Si(100)-(2×1):Br with one Br on each dimer atom, etch step (*Si)2(*SiBr)SiBr + Br2(g) → (*Si)2SiBr2 + *SiBr2 (Br2 breaking the Si-Si dimer bond), cell area 1.18 nm² / r2SCAN+rVV10 (remark: a ligand bridges two atoms, which the equation doesn't show) / length of the new Si-Br bond in the product (shorter of two) 2.31 Å / length of the new Si-Br bond in the product (longer of two) 2.32 Å